Simulation summary

trigonal Ga1 N3 Sc2 (P-3m1, no. 164), -0.75% biaxial strain parallel to (0001) / PBE / strain energy per atom 1.972 meV atom⁻¹ / half-trace of the in-plane stress tensor (compression negative) -3.679 GPa
trigonal N8 V1 W7 (P3m1, no. 156), +0.75% strain applied along the [0001] axis / PET-MAD-S 1.6 (machine-learned potential) / strain energy per atom 0.783 meV atom⁻¹ / uniaxial stress (+ tensile, − compressive) 3.536 GPa
Hf1 Se6 Ti1 Zr1, ultrathin sheet, biaxial strain ε_∥ = -0.75% / LAK / strain energy per atom 1.308 meV atom⁻¹ / average in-plane stress (tensile positive) -0.646 N/m
monoclinic O8 Sc1 Ta2 Y1 (P2, no. 3), [010] axis strained by +2%, remaining dimensions unchanged / r²SCAN (remark: doubtful: it includes the strain energy of another functional's geometry) / strain energy per atom -0.513 meV atom⁻¹
In3GaP2As2 (Cm), +0.5% uniaxial strain along [010] / MACE-MPA-0 (machine-learned potential) / strain energy per atom 0.145 meV atom⁻¹ / uniaxial stress (+ tensile, − compressive) 0.348 GPa
YLuAl2O6 (P-3m1), +1.6% biaxial strain in the (0001) plane / MACE-MPA-0+D3(BJ) (machine-learned potential) / strain energy per atom 3.789 meV atom⁻¹ / half-trace of the in-plane stress tensor (compression negative) 3.252 GPa
orthorhombic Mo3 Se8 Ta1 (Imm2, no. 44), (010) biaxial strain, ε_∥ = +1%, ε_⊥ = 0 / PBE+D3(BJ) / strain energy per atom 2.496 meV atom⁻¹ / half-trace of the in-plane stress tensor (compression negative) 2.103 GPa
In2GaAlSb4 (Pmm2), +2% biaxial strain in the (001) plane / SevenNet-l3i5 (machine-learned potential) / strain energy per atom 4.134 meV atom⁻¹ / half-trace of the in-plane stress tensor (compression negative) 0.994 GPa
orthorhombic Ni1 Pd1 Pt1 Ru3 (Pmm2, no. 25), (001) biaxial strain, ε_∥ = +2%, ε_⊥ = 0 / CHGNet 0.3.0 (machine-learned potential) / strain energy per atom 16.48 meV atom⁻¹ / half-trace of the in-plane stress tensor (compression negative) 8.934 GPa
cubic YH3, -2.4% biaxial strain parallel to (001) / PET-OMat-S (machine-learned potential) / strain energy per atom 1.019 meV atom⁻¹ / half-trace of the in-plane stress tensor (compression negative) -1.022 GPa
rhombohedral Al4 Cu1 Ni3 (R-3m, no. 166), +2% biaxial strain parallel to (0001) / EAM (force field) / strain energy per atom 5.082 meV atom⁻¹ / half-trace of the in-plane stress tensor (compression negative) 2.830 GPa
monoclinic Cu2 In1 O4 Sc1 (C2/m, no. 12), +2% strain applied along the [001] axis / SevenNet-l3i5 (machine-learned potential) / strain energy per atom 1.895 meV atom⁻¹ / uniaxial stress (+ tensile, − compressive) 2.232 GPa
trigonal Co1 Fe1 Si1 (P-3m1, no. 164), +2.4% biaxial strain parallel to (0001) / PET-OMat-S (machine-learned potential) / strain energy per atom 15.62 meV atom⁻¹ / half-trace of the in-plane stress tensor (compression negative) 9.141 GPa
monoclinic ordered Hf0.5Zr0.5N (C2/m, no. 12), -2.4% strain applied along the [010] axis / CHGNet 0.3.0 (machine-learned potential) / strain energy per atom 2.643 meV atom⁻¹ / uniaxial stress (+ tensile, − compressive) -3.022 GPa
Mo2S3Te, sheet, +3% biaxial strain in its plane / Stillinger-Weber (force field) / strain energy per atom 17.93 meV atom⁻¹ / average in-plane stress (tensile positive) 2.935 N/m
In1 S1 Sc1 Te2, ultrathin sheet, biaxial strain ε_∥ = +2% / PBEsol / strain energy per atom 6.744 meV atom⁻¹ / average in-plane stress (tensile positive) 2.011 N/m
trigonal Bi2 Sb1 Te3 (P3m1, no. 156), +1.2% strain applied along the [1-100] axis / PBE+D3(BJ) / strain energy per atom 0.712 meV atom⁻¹ / uniaxial stress (+ tensile, − compressive) 0.588 GPa
R8 Si, -1% strain applied along the [0001] axis / Stillinger-Weber (force field) / strain energy per atom 0.427 meV atom⁻¹ / uniaxial stress (+ tensile, − compressive) -0.790 GPa
KNaF2 (R-3m), +4.5% shear strain between [11-20] and [0001] / vdW-DF-cx / strain energy per atom 2.744 meV atom⁻¹ / shear stress τ 1.232 GPa
monoclinic Ge2 Sn1 (C2/m, no. 12), +1% biaxial strain parallel to (001) / GFN1-xTB (tight binding) / strain energy per atom 1.809 meV atom⁻¹ / half-trace of the in-plane stress tensor (compression negative) 1.042 GPa
trigonal Al2 Bi1 P1 (P3m1, no. 156), +2.4% biaxial strain parallel to (11-20) / PBEsol / strain energy per atom 10.07 meV atom⁻¹ / half-trace of the in-plane stress tensor (compression negative) 2.596 GPa
Sr2MgWO6 (I4/m), +1.6% uniaxial strain along [001], other dimensions held / PBEsol / strain energy per atom 2.146 meV atom⁻¹ / uniaxial stress (+ tensile, − compressive) 3.770 GPa
trigonal Ga1 In5 N6 (P3m1, no. 156), -2% strain applied along the [11-20] axis / GFN1-xTB (tight binding) / strain energy per atom 1.816 meV atom⁻¹ / uniaxial stress (+ tensile, − compressive) -1.754 GPa
anatase-type ZrO2, -1% strain applied along the [001] axis / rigid-ion Morse (force field) / strain energy per atom 0.808 meV atom⁻¹ / uniaxial stress (+ tensile, − compressive) -1.819 GPa